Computed values

| Formula | Space group | System | Method | Remark | Result |
|---|---|---|---|---|---|
| InGaSSe | R3m | -2% biaxial strain in the (0001) plane | PBEsol on HSE06 bands+SOC | - | electron mobility averaged over all directions at 300 K 244.4 cm²/(V s); 300 K electron mobility averaged within the strain plane 234.2 cm²/(V s); electron mobility μe normal to the strain plane at 300 K 265.0 cm²/(V s); one-third of the trace of the hole mobility tensor at 300 K 48.70 cm²/(V s); average hole mobility in the strained plane at 300 K 47.07 cm²/(V s); μp normal to the strained plane at 300 K 51.96 cm²/(V s) |
| YLuZnIn | I4/mmm | - | rVV10 | doubtful: it includes the strain energy of another functional's geometry | Y2ZnIn–Lu2ZnIn mixing energy (P4/mmm endmembers as reference) 0.408 meV per atom |
| B1 P1 Ti2 | P63/mmc, no. 194 | - | HSE06 hybrid DFT | - | bulk modulus B0 171 GPa |
| Co3 Mn4 Ni1 | P4/mmm, no. 123 | - | MACE-MPA-0 (machine-learned potential) | - | arithmetic mean of the Voigt and Reuss shear moduli 93.41 GPa; isotropic Young's modulus in the Voigt–Reuss–Hill (VRH) scheme 236.9 GPa; C11 239.9 GPa; C12 135.0 GPa; C13 133.8 GPa; C33 248.8 GPa |